Crystal & System & Method & Mean bond length from Bi to the ligand's phosphoryl O [Å] & Mean bond length from Bi to water [Å] & Number of hydrogen bonds donated to the outer waters & Number of hydrogen bonds accepted from the outer waters \\
\hline
[Bi(H$_2$PO$_4$)(H$_2$O)$_7$]²⁺ in aqueous solution & square antiprismatic, singlet, ligand bound by 1 phosphoryl O, protonated at phosphoryl O ×2; ligand, in any protonation state: phosphate & B3LYP-D4/C-PCM with 12 explicit outer waters & 2.309 & 2.573 & 14 & 7 \\